Simulation summary

compound & space group & theory & lattice parameter a [Å] & lattice parameter c [Å] & D_calc [g/cc] & mean nearest-neighbour distance [Å] & minimum atomic pair distance r_min [Å] \\
\hline
ordered SrZr0.5Ti0.5O3 & I4/m & DFT-PBEsol & 5.611 & 8.079 & 5.357 & 2.097 & 1.959 \\